a-Ni3Al, melt-quenched, collinear ferromagnetic initialisation by LDA on PBEsol geometries (remark: a learned potential made the glass) → mean site moment size 0.00 μ_B, maximum on-site moment magnitude 0.00 μ_B
Al [No. 225], randomly distributed Co_Al substitutional defects, 12.0 per 100 host sites, ferromagnetic initial configuration by r2SCAN on PBEsol geometries (remark: this functional tends to overestimate metals' moments) → magnetic moment magnitude averaged over atoms 0.03 μ_B, highest absolute value of the atom-resolved magnetic moments mi 0.78 μ_B
NiAl [Pm-3m], randomly placed Ta atoms on Al sites, 2.8 per 100 lattice sites, or 6% of the Al sites, begun with parallel moments by r2SCAN on PBEsol geometries (remark: this functional tends to overestimate metals' moments) → magnetic moment magnitude averaged over atoms 0.00 μ_B, highest absolute value of the atom-resolved magnetic moments mi 0.00 μ_B
MoSi2 [No. 139], atomic site-swapping disorder, S = 0.50, where S = 1 is full order and S = 0 a random alloy, magnetic moments started ferromagnetic by PBEsol (remark: the lattice partly rebuilt itself on relaxing; a cell changed shape, which a film might not allow; relaxed without spin) → magnetic moment magnitude averaged over atoms 0.00 μ_B, highest absolute value of the atom-resolved magnetic moments mi 0.00 μ_B
TiSi [Pnma], randomly placed Ti atoms on Si sites, 6.2 per 100 lattice sites, or 12% of the Si sites, begun with parallel moments by LDA on PBEsol geometries (remark: relaxed without spin) → magnetic moment magnitude averaged over atoms 0.00 μ_B, highest absolute value of the atom-resolved magnetic moments mi 0.00 μ_B